Simulation summary

| compound | space group | case | functional | remark | EA [eV] |
|---|---|---|---|---|---|
| K2CdSnS4 | I-42m | (001) surface, 6.7 Å film | HSE06 | - | 5.21 |
| CdHfF6 | Fm-3m | (001) surface, 4.2 Å film | optPBE-vdW | - | 5.23 |
| Mo2S2SeTe | Cm | sheet, 1 layer | r2SCAN | doubtful | 4.33 |
| monoclinic Ta2SnO6 (110) surface | C2/m | 10.6 Å film | r2SCAN+rVV10 | - | 4.29 |
| orthorhombic ZnV2O6 (110) surface | Amm2 | 7.4 Å film | vdW-DF-cx | - | 5.70 |
| BaAgBiTe3 | P21/m | (010) surface, 6.8 Å film | r2SCAN+rVV10 | - | 3.62 |
| hexagonal PbCdSe2 (10-10) surface | P63mc | 3.7 Å film | PBEsol | - | 3.92 |
| Mg2MnGaN4 | Pmn21 | (110) surface, 8.5 Å film | WC | - | 3.01 |